| Crystal | Symmetry | Case | measured | Functional | Remark | Result |
|---|---|---|---|---|---|---|
| Ba₇Nb₄MoO₂₀ | P3m1 | - | - | a fit to the RPA's screening (on r2SCAN's bands) | - | reciprocal screening length 1.39 Å⁻¹ |
| ScRhGe | Pnma | (201) surface | - | DFT-r2SCAN | - | work function 3.95 eV |
| C15 TaV2 | Fd-3m | - | bulk modulus 194 GPa (C15, 298 K) | DFT-r2SCAN | - | B_0 208 GPa |
| Nb5Ni4P4 | I4/m | - | - | DFT-r2SCAN | - | elongation ratio of the Wulff shape 1.05; flatness of the minimum-surface-energy crystal shape 1; largest {hkl} Wulff area fraction 25 %; ⟨γ⟩_Wulff 2.18 J/m^2; E_f of a 5 nm nanoparticle -0.700 eV/atom; sphericity (Wulff construction) 0.96 |
| CoTe₂O₅ | Pbcn | - | - | r2SCAN+U | - | shear modulus 34 GPa; Young modulus 89 GPa |
| BiCd2AlO6 | R3 | - | - | DFT-r2SCAN | - | magnetic moment per atom 0.00 μB/atom |
| TaMoN(001) surface | P4/nmm | sites: 1 | - | RPA, on RPBE's structures | - | ΔE_N* (RPA) 1.49 eV; ΔE_O* (RPA) -0.40 eV; E_ads(N) − E_ads(O) (RPA) 1.89 eV |
| KLi3Fe(C2O4)3 | R-3c | neutral Fe vacancy, Fe-rich | - | r2SCAN+U | - | formation enthalpy 3.93 eV |
| CdGa₂SnO₆(112̄6) surface | R3 | - | - | DFT-r2SCAN | - | E_surf 1.23 J/m^2 |
| Sc₅Ge₂ | C2/c | - | - | r2SCAN+rVV10 | - | formation energy per atom -0.65 eV/atom |
| La₂AgIn₈ | P4/mmm | In interstitial | - | DFT-r2SCAN | - | binding energy (BE) of one additional In atom -0.12 eV; effective volume of one added indium atom 24.4 Å³; change in total magnetic moment of the cell on adding one In atom 0.00 μ_B |
| Al₇W₈ReO₃₂ | P1 | - | - | r2SCAN+U | - | magnetic moment per atom 0.00 μB/atom |
| rock-salt MgO | - | substitutional Pd on the Mg site | - | the study of a defect (r2SCAN, against HSE06's band edges) | - | E_form (mid-gap Fermi level, growth conditions favoring the defect) 1.43 eV |
| MgHf₂N₃ | Pnma | - | - | DFT-r2SCAN | 87% if the elements aren't told apart | largest {hkl} Wulff area fraction 53 % |
| HfTaC₂ | R3̄m | Cl in an interstitial position | - | DFT-r2SCAN | - | change in total magnetic moment of the cell on adding one Cl atom 0.00 μ_B |
| vacancy-ordered double perovskite Tl₂ZrCl₆ | Fm3̄m | - | - | DFT-HSE06 | - | calculated minimum vertical gap between the valence and conduction bands 4.69 eV; calculated E_g (with SOC) 4.50 eV |